rev-vdW-DF2 predicts that AgTeO3 (space group No. 12) has a cell volume per atom of 15.4 Å³/atom.
PBEsol gives a neutral vacant Te site (site 1 of 3) in a sheet of Sb4Se3Te3 (calculated in a cell of 20 atoms) (remark: doubtful) an E_vac − E_VBM of 4.85 eV.